Formula & Space group & Case & Theory & Remark & Result \\
\hline
polar orthorhombic (Pca21) ZrO2 with Sn on 6.25% of the cation sites and uncompensated vacancies on 1.56% of the O sites & - & stress-free, one quasi-random Zr30Sn2O63 cell, uniform polarization reversal with oxygen crossing the cation planes, through Pbcm & PBEsol & the same calculation in r2SCAN+rVV10 missed its lab check; real films switch at far lower fields & theoretical intrinsic coercivity from the steepest slope of the polarization-reversal path, forward 13.6 MV/cm; intrinsic coercive field from the maximum slope of the switching path, backward 13.0 MV/cm \\
InP(100)-(2×2), ending in P dimers with one H each & - & band of the P-H stretch of PH bonded to two In and P (4 modes per cell), simulation cell of 1.4 nm² & r2SCAN+rVV10 & - & mean length of the bonds involved in the stretch 1.415 Å; longitudinal Cartesian force constant between the bonded atoms 20.2 eV/Å² \\
reaction H2O2 + Ti(OH)3(OHf(OH)3) → Hf(OH)3(OOH) + Ti(OH)4 in aqueous solution & - & in pure water, 1 M undissociated molecules, continuum solvation only & r2SCAN-D4/SMD//B3LYP-D4 & checked against only a few measurements & ΔG_rxn at 25 °C 9.1 kJ mol⁻¹ \\
amorphous InGaZnO4 of low density (4.75 g/cm³) & - & O atom (bonded to 3 In and 1 Zn; 2.69 Å from the defect) at an O vacancy holding one H (charge -1; as H on metal; the missing O was bonded to 3 In; nearest metals In at 2.0 Å, In at 2.2 Å, In at 2.3 Å, Ga at 3.2 Å and Zn at 3.6 Å) & LAK on r2SCAN geometries & such values missed their lab check; a learned potential made the glass; it may ionize in a larger cell; metals trap two of the electrons, and in HSE06 such forms are almost never as stable as charge +1 & ¹⁷O C_Q 1.92 MHz \\
famatinite Cu3SbS4 & I-42m & r2SCAN structure & PBEsol & it has a gap, or nearly one, in some functional, so may be no metal & (ρ₀λ)_a, constant mean free path 66.3 ×10⁻¹⁶ Ω m²; ρλ along the c axis at constant λ 86.3 ×10⁻¹⁶ Ω m²; ρ0λ from the directionally averaged conductivity in the constant-mean-free-path approximation 71.9 ×10⁻¹⁶ Ω m² \\
amorphous mixed oxide of indium, gallium and zinc in the atomic proportions 1:3:2 & - & O atom (bonded to 1 In, 1 Ga and 1 Zn; 3.02 Å from the defect) at interstitial H (charge -1; as H on metal; nearest metals In at 1.8 Å, Zn at 2.0 Å, In at 2.8 Å, Ga at 2.9 Å and Zn at 3.2 Å) & LAK on r2SCAN geometries & such values missed their lab check; a learned potential made the glass; usually not the lowest form at this charge & ¹⁷O C_Q 4.93 MHz \\
Bi3Rh & Pnma & r2SCAN-relaxed structure, b < a < c & PBEsol + Boltzmann transport with a constant mean free path & not checked against measurements; without dispersion, so weakly bound layers or chains may lie too far apart & three-axis average of the transverse orbital MR at a field-mean free path product of 100 T nm 2.1 %; three-axis average of the transverse orbital MR at a field-mean free path product of 1000 T nm 57 %; three-axis-averaged longitudinal orbital magnetoresistance at Bλ = 100 T·nm 0.94 %; three-axis-averaged longitudinal orbital magnetoresistance at Bλ = 1000 T·nm 21 % \\
t-Hf0.5Zr0.5O2 (112) slab in vacuum (P42/nmc, 3 cation layers) & - & uncapped and unpassivated, fixed symmetry, Hf and Zr on alternating atomic planes, hkl referred to a 3.6 × 3.6 × 5.2 Å cell & r2SCAN+rVV10 & the same calculation in HSE06 missed its lab check; keeps its phase only while its symmetry is held; the k-mesh can miss a band edge & E_vac − E_VBM(bulk) averaged over both surfaces 6.56 eV \\
aqueous-phase ligand exchange [Cu(H2O)4]⁺ + C5HF6O2⁻ → [Cu(C5HF6O2)(H2O)2] + 2 H2O & - & ligand, in any protonation state: hexafluoroacetylacetonate & r2SCAN-D4/SMD//B3LYP-D4 with no outer waters & the same calculation in ωB97M-V/SMD missed its lab check; the method's mean absolute error on like measurements is 8.8 log units & log stability constant (log₁₀ K) at 25 °C 6.5 \\
gas-phase reaction Mg(thd)2 + H2O → Mg(OH)(thd) + Hthd & - & thd: 2,2,6,6-tetramethyl-3,5-heptanedionato & r2SCAN-D4//PBE0-D3(BJ) & not checked against measurements & molar enthalpy of reaction, Δ_rH_m, at 298 K 137.8 kJ mol⁻¹ \\
β-Si3N4(0001) with 6.0 × 10^14 cm⁻² NH2 and 6.0 × 10^14 cm⁻² NH & - & etch step (*N)2(*NH)Si(NH2) + HF(g) + HF(g) → (*N)(*NH)SiF(NH2) + *NH + HF(g) (HF breaking the Si-N back bond (to *N), with a second HF as the proton's relay), cell area 1.50 nm² & r2SCAN+rVV10 & - & r(Si–F) for the newly formed bond, product 1.64 Å; r(N–H) for the newly formed bond, product 1.00 Å \\
acid–base equilibrium [Cr(C3H4N2)(H2O)5]³⁺ ⇌ H⁺ + [Cr(C3H4N2)(OH)(H2O)4]²⁺ in aqueous medium & - & ligand, in any protonation state: pyrazole & LC-ωPBE-D3(BJ)/SMD//B3LYP-D4 with no outer waters and a literature proton hydration energy & the same calculation in ωB97M-V/SMD missed its lab check; the method's mean absolute error on like measurements is 4.1 log units & pKa value at 25 °C -2.6 \\
MoF5···SiCl2 reactant complex on the gas-phase insertion pathway to Mo(SiCl2F)F4 & - & in the doublet electronic state & ωB97X-D3(BJ) & - & entropy change from the isolated reactants at 298 K and 1 bar -173.5 J/(mol K); internuclear distance R(Mo–Cl) of the additional bond between the two reactant fragments 2.41 Å; Mayer bond index of the additional Mo–Cl bond joining the two reactants 0.77; Hirshfeld charge of the first reactant fragment 0.01 e; spin density summed over the first reactant's atoms 0.95 \\
amorphous mixed oxide of indium, gallium and zinc in the atomic proportions 1:2:1 & - & O atom (neighbours Ga at 1.86 Å (which has 5 O), Zn at 1.88 Å (4 O), In at 2.20 Å (5 O); 3.08 Å from the defect) at an O vacancy (charge 0; the missing O was bonded to 3 In; nearest metals In at 1.8 Å, In at 2.0 Å, In at 2.6 Å, Ga at 3.4 Å and Ga at 4.0 Å), broadening of 1 eV, energy axis shifted so the ZnO peak matches experiment & r2SCAN with a full core hole & not checked against measurements; a learned potential made the glass; includes a lasting rearrangement of the glass & maximum cross-section σ_max of the 1st of 5 O K-edge absorption peaks 0.84 Mb; O K-edge XAS intensity at the top of peak 2 of 5 (as a cross section) 0.84 Mb; O K-edge NEXAFS cross section at the 3rd of 5 maxima 0.74 Mb; photoabsorption cross-section σ at O K-edge peak 4 of 5 0.61 Mb; photoabsorption cross-section σ at O K-edge peak 5 of 5 0.57 Mb \\
4H-silicon carbide & - & substitutional W impurity at the Si site, 4H polytype, charge 0, spin 1, on the quasi-cubic site of Si, about C3v symmetry, nucleus: C with 3 Si at 1.86 to 1.87 Å and 1 W at 2.02 Å, 2.02 Å from the atom with the most spin, mean of 3 alike & r2SCAN on HSE06 geometries & - & net spin within the atom's Voronoi cell 0.054 electrons \\
Al3Os2 & I4/mmm & V_Os-V_Al divacancy & r2SCAN & this method missed its lab check on diffusion in compounds; a lower path may exist; uses lower magnetic states in which it wasn't relaxed & basal-plane migration energy 1.71 eV; Ea for diffusion in the a–b plane, formation energy included, stoichiometric material at 300 °C 5.12 eV; migration barrier along c 3.79 eV; Q∥c (formation plus migration), stoichiometric crystal at 300 °C 7.20 eV \\